First-principles data

ordered W0.5Mo0.5 [Cmmm], (010) in-plane biaxial strain of +1.5%
functional: EAM (force field)
remark: without LO-TO splitting
top optical phonon: 254 cm⁻¹

IrRuLi4O6 [C2]
functional: DFT (PBE)
mean distance from the Li site to its 6 nearest neighbours: 2.128 Å

MoWS3Te [P3m1], (0001) in-plane biaxial strain of -1.5%
functional: HSE06@PBE
calculated smallest direct gap: 1.750 eV

Ir2GeSi [P4/mmm]
functional: DFT (PBE)
density of states within about 0.2 eV of the Fermi level: 0.488 states/eV per atom
mean Fermi velocity: 5.904 10⁵ m/s